Within r2SCAN meta-GGA, KBaYWO₆ (space group No. 216) (temperature: 900, carriers: electrons, doping: 19) is found to have a mobility of electrons at 900 K by AMSET along the second-best axis of 3 cm²/(V s), a share of polar phonons in the pure crystal's scattering of electrons at 900 K of 100 %, a rate at which polar phonons scatter electrons in the pure crystal at 900 K of 780.5 per ps, a mobility with 10¹⁹ electrons per cm³ at 900 K by AMSET of 3 cm²/(V s), a conductivity with 10¹⁹ electrons per cm³ at 900 K by AMSET of 4 S/cm and a peak power factor with electrons at 900 K by AMSET along the best axis of 9.1 μW/(cm K²).